We ran r2SCAN+rVV10 on a (1 1 2) slab of tetragonal Li2AgAsS4 (I-4) and found that its surface energy per unit area is 0.49 J/m².

When the (110) surface of Cu3P (I-43d) is calculated with r²SCAN (remark: perhaps lowered by a distortion), the surface energy per unit area is 0.96 J/m².

When the (102) surface of MgNiAl2 (P4/mmm) (no spin) is calculated with r²SCAN, the surface energy per unit area is 1.10 J/m².

When a (01-18) slab of rhombohedral SrLa2O3S (R3m) is calculated with r²SCAN, the surface energy per unit area is 0.79 J/m².

We ran r2SCAN+rVV10 on a (0 1 0) slab of monoclinic YBi22MoAs8Te24 (Cm) (remark: perhaps lowered by a distortion) and found that its surface energy per unit area is 0.42 J/m².

When a (1 1 1) slab of tetragonal Ti2Fe4SnSi (P4/mmm) is calculated with r²SCAN, the surface energy per unit area is 2.17 J/m².

When a (1 0 2) slab of tetragonal Ni2ZnSi (P4/mmm) (no spin) is calculated with r²SCAN, the surface energy per unit area is 1.45 J/m².

When a (1 1 0) slab of monoclinic yttrium oxyorthogermanate (C2/c) is calculated with r²SCAN, the surface energy per unit area is 1.10 J/m².

When a (2 0 1) slab of monoclinic barium bismuth oxide (C2/m) is calculated with r²SCAN, the surface energy per unit area is 0.62 J/m².

We ran r2SCAN+rVV10 on a (0 0 1) slab of monoclinic Rb2HgI2Cl2 (P21/m) and found that its surface energy per unit area is 0.23 J/m².

We ran r2SCAN+rVV10 on the (110) surface of KSc3O5 (Cmcm) and found that its surface energy per unit area is 1.29 J/m².

We ran r2SCAN+rVV10 on a (1 -1 1) slab of triclinic RhAs11S12Br12 (P1) and found that its surface energy per unit area is 0.26 J/m².

We ran r2SCAN+rVV10 on a (0 1 0) slab of orthorhombic NbMoTe3I (Pmmn) and found that its surface energy per unit area is 0.19 J/m².

We ran r²SCAN on the (110) surface of AgAlO2 (Pna21) and found that its surface energy per unit area is 1.16 J/m².

When a (1 0 0) slab of cubic ScHfOs2 (Fm-3m) is calculated with PBEsol, the surface energy per unit area is 2.98 J/m².

We ran LDA on a (1 0 0) slab of cubic nickel diphosphide (Pa-3) (no spin) and found that its surface energy per unit area is 1.37 J/m².

We ran r²SCAN on a (0001) slab of rhombohedral TlLuO2 (R-3m) and found that its surface energy per unit area is 0.04 J/m².

When a (2 0 1) slab of triclinic Ag24OS7Br8 (P-1) is calculated with r²SCAN (remark: perhaps lowered by a distortion), the surface energy per unit area is 0.18 J/m².

When a (10-10) slab of rhombohedral Sr6MgTh6F30 (R-3) is calculated with r2SCAN+rVV10, the surface energy per unit area is 0.77 J/m².

When a (1 1 0) slab of tetragonal Hf5Ru8In5 (I4/m) is calculated with r²SCAN, the surface energy per unit area is 1.51 J/m².

When a (0 1 2) slab of orthorhombic WMoC (Pca21) is calculated with r²SCAN, the surface energy per unit area is 2.72 J/m².

We ran r²SCAN on a (0 5 1) slab of orthorhombic K6SeS2 (Immm) and found that its surface energy per unit area is 0.24 J/m².

We ran r²SCAN on a (1 0 2) slab of tetragonal La2WO6 (I41/acd) and found that its surface energy per unit area is 0.83 J/m².

When a (10-10) slab of hexagonal K2Ca3Rh9P7 (P-6) is calculated with r2SCAN+rVV10, the surface energy per unit area is 0.93 J/m².